In5Ga3Se8 (P3m1, #156), Zn atom occupying an In lattice site (site 5 of 5), 1 in every 15 substituted by r²SCAN+D4 -> calculated largest energy gap near the Fermi level 0.528 eV, calculated energy separation between the highest filled and lowest empty states 0.000 eV
TaTe5 (Cmcm, #63), neutral Te monovacancy (6-fold site), 36-atom supercell by r²SCAN+SOC -> density of states N(E) averaged over approximately E_F ± 0.4 eV 0.405 states/eV per atom
CoAg3Cu4 (R3m, #160) by SevenNet-l3i5 (machine-learned potential) -> ΔE_f 0.15 eV per atom
Na2AgTlF6 (R3, #146), Pb atom occupying a Tl lattice site, 1 in every 4 substituted by PBEsol -> substitution energy E_sub -0.92 eV